Computed values

formula, symmetry, case, theory, remark, defect formation energy [eV]
Pb5Sn2Se7, "Immm, #71", "neutral selenium vacancy (site 4 of 4), 28-atom supercell, referenced to the pure elements", PBEsol, -, 2.2
Ta5VC3, "P3m1, #156", "neutral vanadium vacancy, 36-atom supercell, referenced to the pure elements", PBEsol, -, 4.8
Li2SrSnSe4, I-42m, "neutral Li interstitial, 32-atom cell, from the pure elements", rSCAN, doubtful: it includes the strain energy of another functional's geometry, 0.2
Mg3Y2Cu, "R-3m, #166", "neutral copper vacancy, 24-atom supercell, referenced to the pure elements", PBEsol, -, 1.0
Ba3HfTi2O9, P-3m1, "neutral Ba vacancy (site 2 of 2), 30-atom cell, from the pure elements", PBEsol, -, 9.0
CdZn2S3, "Cm, #8", "neutral sulfur vacancy (site 6 of 6), 36-atom supercell, referenced to the pure elements", PET-OMat-S+D3(BJ) (machine-learned potential), -, 2.2
BaRh6Ge4, "P-6m2, #187", "neutral antisite rhodium on the germanium sublattice (9-fold site), 33-atom supercell, referenced to the pure elements", r2SCAN+D3(BJ)-ATM, -, 4.1
Mg2Sn2GeO8, "C2/m, #12", "neutral oxygen vacancy (next to 1 Ge), 26-atom supercell, referenced to the pure elements", HSE06, -, 4.7
LiAgPb2Cl6, R3, "neutral Ag-on-Pb antisite (site 1 of 2), 40-atom cell, from the pure elements", r2SCAN, -, 2.9
Sc6PtTe2, P31m, "neutral Pt-on-Sc antisite (11-fold site), 27-atom cell, from the pure elements", HSE06, doubtful: it includes the strain energy of another functional's geometry, -0.5
Y8Ge5Te, "I-4, #82", "neutral antisite yttrium on the germanium sublattice (site 1 of 2), 28-atom supercell, referenced to the pure elements", PBEsol, -, 4.3
Ti2WNi, "P4/mmm, #123", "neutral tungsten vacancy, 32-atom supercell, referenced to the pure elements", r2SCAN, -, 2.0